{"formula": "in-plane migration of the substitutional W plus Ni-site vacancy pair along the Σ3 (112)[1-10] symmetric tilt boundary of NiAl with the CsCl structure", "xc": "r2SCAN", "remark": "not checked against measurements; a lower path may exist", "migration barrier along [1-10] [eV]": 2.83}
{"formula": "hexagonal titanium silicocarbide", "sg": "P6_3/mmc", "case": "Mg_i migration", "xc": "PBEsol on r²SCAN geometries", "remark": "not checked against measurements; a lower, disordered structure isn't counted", "migration barrier within the (001) plane [eV]": 0.16, "dissolution energy of Mg at the rate-limiting saddle point (reference: bulk magnesium) [eV]": 2.75}
{"formula": "tetragonal dititanium nitride", "sg": "P4_2/mnm", "case": "Ga_i migration", "xc": "PBEsol on r²SCAN geometries", "remark": "not checked against measurements", "migration energy along [001] [eV]": 0.08, "migration barrier in all three dimensions [eV]": 2.56, "dissolution energy of Ga at the rate-limiting saddle point (reference: bulk gallium) [eV]": 3.82}
{"formula": "diffusion of the pair of substitutional S and a vacancy on Si sites along the coincidence interface of Si-terminated NiSi2(111) with O-terminated α-quartz SiO2(0001)", "case": "lattices matched 7:4 by surface cells, in-plane rotation 19.1°, SiO2 lattice strained to fit by 2.4% and 2.4%", "xc": "r2SCAN", "remark": "this method missed its lab check; an idealized interface; metastable, as the host can rebuild around the defect; a lower path may exist", "migration barrier along [-101] [eV]": 3.09, "migration barrier along [1-21] [eV]": 3.09, "migration barrier along the easiest direction, referenced to bulk [eV]": 1.53, "migration barrier in the easiest direction minus the bulk's, plus the segregation energy [eV]": 0.29}
{"formula": "hexagonal pentatitanium trisilicide", "sg": "P6_3/mcm", "case": "Ga diffusion via vacancies, substitutional on the Ti site, paired with V_Ti", "xc": "RPBE on r²SCAN geometries", "remark": "not checked against measurements; an upper bound; activation energies built on it missed their lab check", "migration energy along [001] [eV]": 2.25, "upper bound on the migration barrier for three-dimensional diffusion [eV]": 2.64, "energy of the highest solute–vacancy exchange transition state above the lowest-energy solute–vacancy pair [eV]": 0.71}
{"formula": "orthorhombic rhodium monosilicide", "sg": "Pnma", "case": "Cu diffusion via vacancies, Rh-substitutional, in a pair with V_Rh, axes chosen so that c > a > b", "xc": "r2SCAN", "remark": "not checked against measurements; an upper bound; activation energies built on it missed their lab check", "migration energy along [010] [eV]": 3.03, "upper bound on the migration barrier within the (001) plane [eV]": 3.19, "upper bound on the migration barrier for three-dimensional diffusion [eV]": 3.56, "energy of the highest solute–vacancy exchange transition state above the lowest-energy solute–vacancy pair [eV]": 2.12}
{"formula": "Ni2Al3", "sg": "P-3m1", "case": "Re migration by the vacancy mechanism, on Ni's site, paired with a vacancy of Ni", "xc": "RPBE on r²SCAN geometries", "remark": "not checked against measurements; activation energies built on it missed their lab check", "migration barrier within the (001) plane [eV]": 2.43, "upper bound on the migration barrier for three-dimensional diffusion [eV]": 2.43, "energy of the highest solute–vacancy exchange transition state above the lowest-energy solute–vacancy pair [eV]": 2.43}
{"formula": "cubic dicopper oxide", "sg": "Pn-3m", "case": "Ge_i migration, path: the lowest for long-range travel, charge +2", "xc": "r2SCAN", "remark": "not checked against measurements", "migration energy barrier [eV]": 0.28}